Task: estimate the HSE06 at r2SCAN's lattice result for a nearest-neighbor B$_{\mathrm{Si}}$–Si$_{\mathrm{N}}$ pair in β-Si$_{3}$N$_{4}$ (charge state +2, C1 symmetry).
Answer: average B–N bond length over 2 bonds to the defect B 1.450 angstrom